Hf2AgC (space group Cmcm) / r²SCAN / unscreened intraband plasma energy: 3.10 eV / minimum unscreened plasma energy over polarizations: 2.35 eV / energy of the lowest plasmon mode: 15.82 eV / plasmonic quality factor −ε_1/ε_2 at 633 nm: 0.10 / solar absorptance at zero transmittance: 47 % / daylight transmittance of a 10 nm film: 29 %